* monoclinic VNbO4 (P21, no. 4): PBEsol shortest Nb–neighbor distance in the first coordination shell 1.983 Å, distance from Nb to its farthest first-shell neighbor 1.996 Å
* TaNb2P3 (Cm): PBEsol shortest Nb–neighbor distance in the first coordination shell 2.514 Å, distance from Nb to its farthest first-shell neighbor 2.524 Å
* monoclinic NbMoPt2 (Pm, no. 6): r²SCAN shortest Nb–neighbor distance in the first coordination shell 2.720 Å, distance from Nb to its farthest first-shell neighbor 2.939 Å
* monoclinic TaNbP4 (Cm, no. 8): PBE shortest Nb–neighbor distance in the first coordination shell 2.580 Å, distance from Nb to its farthest first-shell neighbor 2.634 Å
* NbTi3O8 (C2/m): PBEsol shortest Nb–neighbor distance in the first coordination shell 1.988 Å, distance from Nb to its farthest first-shell neighbor 2.001 Å
* monoclinic NbWMo2 (Pm, no. 6): PBE shortest Nb–neighbor distance in the first coordination shell 2.753 Å, distance from Nb to its farthest first-shell neighbor 2.808 Å
* monoclinic TaNb3V2C3 (Cm, no. 8): PBEsol shortest Nb–neighbor distance in the first coordination shell 2.133 Å, distance from Nb to its farthest first-shell neighbor 2.215 Å
* ZrNbNi2 (Pm): r²SCAN shortest Nb–neighbor distance in the first coordination shell 2.603 Å, distance from Nb to its farthest first-shell neighbor 2.773 Å
* monoclinic K6TaNbSe16 (C2, no. 5): PBE shortest Nb–neighbor distance in the first coordination shell 2.665 Å, distance from Nb to its farthest first-shell neighbor 2.677 Å
* monoclinic ZrNb7 (P2/m, no. 10): PBEsol shortest Nb–neighbor distance in the first coordination shell 2.768 Å, distance from Nb to its farthest first-shell neighbor 3.358 Å
* monoclinic Li2TaNbO6 (C2, no. 5): PBEsol shortest Nb–neighbor distance in the first coordination shell 1.949 Å, distance from Nb to its farthest first-shell neighbor 2.032 Å
* monoclinic TaNbW2O8 (Pm, no. 6): r²SCAN shortest Nb–neighbor distance in the first coordination shell 2.012 Å, distance from Nb to its farthest first-shell neighbor 2.074 Å
* monoclinic TaNb5As3P3 (Cm, no. 8): r²SCAN shortest Nb–neighbor distance in the first coordination shell 2.526 Å, distance from Nb to its farthest first-shell neighbor 2.646 Å
* monoclinic NbW2Mo2 (Cm, no. 8): r²SCAN shortest Nb–neighbor distance in the first coordination shell 2.762 Å, distance from Nb to its farthest first-shell neighbor 2.783 Å